Computed values

Task: estimate the DFT-r2SCAN result for trigonal ZrSn3Se8 (space group #164) (+0.75% biaxial strain in the (0001) plane).
Answer: orientationally averaged effective hole mass (harmonic average) 0.493 mₑ

Q: What does SevenNet-0+D3(BJ) (machine-learned potential) give for trigonal LaNdO3 (space group #156)?
A: The volume per atom is 15.8 Å3/atom.